DFT results

## Mg and Zr co-doped wurtzite GaN (8.33% and 8.33% of cation sites, respectively), stress-free, one quasi-random Ga40Mg4Zr4N48 cell, uniform polarization reversal through the layered hexagonal structure
LDA results
remark: the same calculation in r2SCAN+rVV10 missed its lab check; real films switch at far lower fields
intrinsic coercive field from the path's steepest slope (forward): 30.6 MV/cm
intrinsic coercive field from the path's steepest slope (backward): 29.0 MV/cm

## polar Pca21 ZrO2 containing 6.25 La atoms per 100 cation sites and 1.56 compensating vacancies per 100 O sites (dopants successively filling adjacent cation sheets normal to [001]), stress-free, Zr30La2O63 cell, uniform polarization reversal with the polar and spacer layers swapping roles
LDA results
remark: the same calculation in r2SCAN+rVV10 missed its lab check; real films switch at far lower fields
intrinsic coercive field from the path's steepest slope (forward): 7.2 MV/cm
intrinsic coercive field from the path's steepest slope (backward): 7.3 MV/cm

## B-substituted wurtzite Al0.67Sc0.33N (8.33% cation-site substitution), stress-free, one quasi-random Al28Sc16B4N48 cell, uniform polarization reversal through the layered hexagonal structure
r2SCAN results
remark: the same calculation in r2SCAN+rVV10 missed its lab check; real films switch at far lower fields
intrinsic coercive field from the path's steepest slope (forward): 23.4 MV/cm
intrinsic coercive field from the path's steepest slope (backward): 26.8 MV/cm

## La–Al co-doped polar o-phase HfO2 (Pca2_1) with La on 6.25% and Al on 6.25% of cation sites, compensated by vacancies on 3.12% of O sites, stress-free, one quasi-random Hf28La2Al2O62 cell, uniform polarization reversal with the polar and spacer layers swapping roles
r2SCAN results
remark: the same calculation in r2SCAN+rVV10 missed its lab check; the polar phase is strongly distorted; includes an atom's hop to another site; real films switch at far lower fields
intrinsic coercive field from the path's steepest slope (forward): 8.9 MV/cm
intrinsic coercive field from the path's steepest slope (backward): 6.7 MV/cm